Calculated properties

ordered Ga₀.₅Al₀.₅As₀.₂₅Sb₀.₇₅ (P-4m2), substitutional indium on the gallium site, 1 in 8 by GGA-PBEsol → substitution energy 0.15 eV
Ti₄RuNi₃ (P4/mmm), substitutional platinum on the nickel site (site 2 of 3), 1 in 12 by HSE → substitution energy -1.30 eV
Ca2Pd2Cu (C2/m), Ni substituting for Pd, 1 in 12 by PET-OMat-S (machine-learned potential) → substitution energy 1.08 eV
TiNbWO₈ (Amm2), substitutional zirconium on the niobium site, 1 in 4 by GGA-PBEsol (remark: doubtful: two programs disagree under PBEsol) → substitution energy 0.36 eV